r²SCAN gives RbPtO6Cl (P312) (+1% uniaxial strain along [0001]) an energy relative to the unstrained cell of 0.302 meV/atom and a uniaxial stress, positive in tension of 0.644 GPa.

rVV10 gives 4H-SnS2 (+5.4% [0001]/[1-100] shear strain) an energy relative to the unstrained cell of 2.009 meV/atom and a shear stress of 0.458 GPa.

PET-OMat-S (machine-learned potential) gives WZnAl2 (I-4m2) (+2% biaxial strain in the (001) plane, other dimensions held) an energy relative to the unstrained cell of 12.25 meV/atom and a mean in-plane stress, positive in tension of 6.220 GPa.

Stillinger-Weber (force field) predicts that Cd6SeS3Te2 (C2) (+3.6% shear strain between [100] and [010]) has an energy relative to the unstrained cell of 3.933 meV/atom and a shear stress of 1.245 GPa.

PET-OMat-S (machine-learned potential) predicts that Ni1 Pd8 Ru1 V2 (C2/m) (+2.4% uniaxial strain parallel to [010]) has an energy relative to the unstrained cell of 4.002 meV/atom and a uniaxial stress, positive in tension of 3.574 GPa.

HSE gives Ge4 Si1 Sn5 (Imm2) (+2.25% [001]/[100] shear strain) an energy relative to the unstrained cell of 2.020 meV/atom and a shear stress of 1.008 GPa.

PET-MAD-S 1.6 (machine-learned potential) gives GeSe2 (I-42d) (+1.5% biaxial strain in the (110) plane) an energy relative to the unstrained cell of 1.651 meV/atom and a mean in-plane stress, positive in tension of 0.622 GPa.

r²SCAN gives Sr2Mg3O5 (Immm) (+1.6% uniaxial strain along [001], other dimensions held) an energy relative to the unstrained cell of 2.368 meV/atom and a uniaxial stress, positive in tension of 3.591 GPa.

vdW-DF-cx predicts that SiTe2 (Ibam) (+1.5% biaxial strain in the (001) plane) has an energy relative to the unstrained cell of 1.669 meV/atom and a mean in-plane stress, positive in tension of 0.481 GPa.

GGA-PBEsol gives rhombohedral BiAlO3 (R3c) (+4.5% [1-100]/[11-20] shear strain) an energy relative to the unstrained cell of 6.467 meV/atom and a shear stress of 4.182 GPa.

r²SCAN gives Mg2 O3 Zn1 (I4/mmm) (+0.8% uniaxial strain parallel to [001]) an energy relative to the unstrained cell of 0.395 meV/atom and a uniaxial stress, positive in tension of 1.797 GPa.

HSE gives InGa3PSb3 (P3m1) (-3% uniaxial strain along [1-100]) an energy relative to the unstrained cell of 6.515 meV/atom and a uniaxial stress, positive in tension of -2.528 GPa.

r²SCAN predicts that Rb3TeF (Pm-3m) (+2% biaxial strain in the (001) plane) has an energy relative to the unstrained cell of 3.700 meV/atom and a mean in-plane stress, positive in tension of 0.841 GPa.

GGA-PBEsol predicts that Pb2 Se1 Sn2 Te3 (R3m) ((0001)-plane biaxial strain: +1%) has an energy relative to the unstrained cell of 1.274 meV/atom and a mean in-plane stress, positive in tension of 0.657 GPa.

PET-OMat-S+D3(BJ) (machine-learned potential) gives Bi4 Cl4 O1 S1 Se2 (Cm) (+4.5% uniaxial strain parallel to [001]) an energy relative to the unstrained cell of 2.279 meV/atom and a uniaxial stress, positive in tension of 0.433 GPa.

MACE-MPA-0 (machine-learned potential) predicts that B20 PtAl (+3.6% axial strain along [111] at fixed cross-section) has an energy relative to the unstrained cell of 14.07 meV/atom and a uniaxial stress, positive in tension of 7.992 GPa.

MACE-MPA-0 (machine-learned potential) gives Al1 Co1 Ir1 Zr1 (F-43m) ((001)-plane biaxial strain: +1.2%) an energy relative to the unstrained cell of 2.257 meV/atom and a mean in-plane stress, positive in tension of 2.074 GPa.

MS2 predicts that Pt1 Ru1 Sc1 Zr1 (F-43m) ((001)-plane biaxial strain: +2%) (remark: doubtful) has an energy relative to the unstrained cell of 0.320 meV/atom.

SOGGA gives K3 Mo1 Na1 O8 W1 (P3m1) (-0.5% uniaxial strain parallel to [11-20]) an energy relative to the unstrained cell of 0.092 meV/atom and a uniaxial stress, positive in tension of -0.191 GPa.

r²SCAN predicts that Ga1 In1 O7 Zn4 (P63/mmc) (+1% uniaxial strain parallel to [1-100]) has an energy relative to the unstrained cell of 0.543 meV/atom and a uniaxial stress, positive in tension of 1.490 GPa.

GGA-PBEsol gives Al3 Ga3 In1 P4 Sb3 (Cm) ((001)-plane biaxial strain: -3%) an energy relative to the unstrained cell of 16.89 meV/atom and a mean in-plane stress, positive in tension of -3.819 GPa.

PET-MAD-S 1.6 (machine-learned potential) predicts that kotulskite (PdTe) (P63/mmc) ((10-10)-plane biaxial strain: -1.2%) has an energy relative to the unstrained cell of 1.935 meV/atom and a mean in-plane stress, positive in tension of -1.153 GPa.

HSEsol predicts that Ta2PtPd (Cmmm) (+1% biaxial strain in the (001) plane) (remark: doubtful) has an energy relative to the unstrained cell of 5.231 meV/atom.

GGA-PBEsol predicts that orthorhombic LaInO3 (Pnma) (-2.25% uniaxial strain along [100], other dimensions held) has an energy relative to the unstrained cell of 5.446 meV/atom and a uniaxial stress, positive in tension of -5.645 GPa.

DFT-LDA gives Cl1 Cs4 I4 Tl1 (I4) (+1.6% axial strain along [100] at fixed cross-section) an energy relative to the unstrained cell of 1.209 meV/atom and a uniaxial stress, positive in tension of 0.490 GPa.

GGA-PBEsol gives Mg1 Se3 Te2 Zn4 (R3m) ((0001)-plane biaxial strain: +2%) an energy relative to the unstrained cell of 6.240 meV/atom and a mean in-plane stress, positive in tension of 1.912 GPa.

HSE gives Ba2Tl2O5 (Ima2) (+2.4% biaxial strain in the (001) plane) an energy relative to the unstrained cell of 9.325 meV/atom and a mean in-plane stress, positive in tension of 3.332 GPa.

optB88-vdW gives Cs1 Se4 Tl1 Y2 (P-6m2) (+0.5% uniaxial strain parallel to [0001]) an energy relative to the unstrained cell of 0.136 meV/atom and a uniaxial stress, positive in tension of 0.305 GPa.

r²SCAN predicts that CuAu-ordered InGaP2 (+1% uniaxial strain parallel to [001]) has an energy relative to the unstrained cell of 0.544 meV/atom and a uniaxial stress, positive in tension of 0.809 GPa.

rVV10 gives O3 Pd1 Te1 (P21/m) ((001)-plane biaxial strain: +1%) an energy relative to the unstrained cell of 0.393 meV/atom and a mean in-plane stress, positive in tension of 0.376 GPa.

r²SCAN predicts that K1 La1 O6 Ti2 (C2/m) (-1% uniaxial strain parallel to [010]) has an energy relative to the unstrained cell of 0.832 meV/atom and a uniaxial stress, positive in tension of -1.581 GPa.

r²SCAN gives Al3 As1 Ga2 P4 (Imm2) ((010)-plane biaxial strain: -2.4%) an energy relative to the unstrained cell of 14.28 meV/atom and a mean in-plane stress, positive in tension of -4.646 GPa.